First-principles data

formula  space group  system  method  remark  result  experiment
Ag₂ZnSiSTe₃  Cm, no. 8  -  PET-MAD-S 1.6 (machine-learned potential)  without LO-TO splitting  ω_max(Γ) 429 1/cm  -
Pd-In compound Pd₇In  I4/mmm, no. 139  at 5 GPa  SCAN  -  density of electronic states g(E) within roughly 0.2 eV on either side of the Fermi level 1.162 states/eV per atom  -
Co-Rh-Ni compound Co₃RhNi₂  P3m1, no. 156  -  PBEsol  -  density 9.895 g/cm³; ⟨dNN⟩ 2.446 Å; cell length a 2.518 Å; lattice constant c 12.14 Å; mean Rh-site bond distance (CN = 12) 2.552 Å  -
InMnOSe  P4/nmm, no. 129  -  BEEF-vdW  -  computed band gap 0.0 eV  -
Hf₄BN₃  Pm3̄m, no. 221  -  PBEsol  -  bulk elastic modulus 260 GPa  -
BWO  C2/m, no. 12  -2% biaxial strain in the (100) plane  HSE06  -  computed band gap 3.0 eV  -
Ag-La-Pt-Al compound AgLaPt₂Al₂  P3̄m1, no. 164  -  SCAN+rVV10  -  atomic volume 19 Å³/atom  -
Nb-W-Co compound Nb₅WCo₄  P4/mmm, no. 123  +1.5% uniaxial strain along [001]  SOGGA  -  atomic volume 14 Å³/atom  -
CsMnC3N3  Fm-3m  -1.5% uniaxial strain along [111]  HSE06  -  magnetization M 0.1 μB per atom  -
Ta-Ir compound Ta₇Ir  Im3̄m, no. 229  -  vdW-DF-C09  -  Poisson's ratio νH in the Hill approximation 0.381; vL (polycrystal) 4.216 km s⁻¹; aggregate shear-wave velocity VS 1.851 km s⁻¹; θD from the mean sound velocity 241.7 K  -
Cs₂TlCl₃ (cesium thallium chloride)  Immm, no. 71  -  HSE06+BSE  -  ground-state direct-exciton binding energy 1.276 eV; lowest optically allowed excitonic transition energy 3.849 eV; index of refraction at 589 nm (excitons included) 1.925  -
K₂Pt₄SeS₅  Cm, no. 8  -  r2SCAN  -  atomic volume 24 Å³/atom  -
Ba₂Zn₂PAsO  Cm, no. 8  -  HSE06  -  average electron effective mass 0.30 m₀  -
lanthanum vanadium trioxide  Imma, no. 74  -  r2SCAN  -  largest single-site spin moment (m_max) 1.802 Bohr magnetons  LaVO3 (phase not stated): ordered moment = 1.3 μB (for V, C-type antiferromagnetic phase, approximate)
Tl₂PdO₂ (thallium palladium oxide)  Immm, no. 71  -  LDA  doubtful: it includes the strain energy of another functional's geometry  formation enthalpy -0.6 eV/atom  -
carbon disulphide  P4₂/mnm, no. 136  -  PBEsol+D3  doubtful  hole conductivity effective mass (directional harmonic mean) 1.094 m₀  -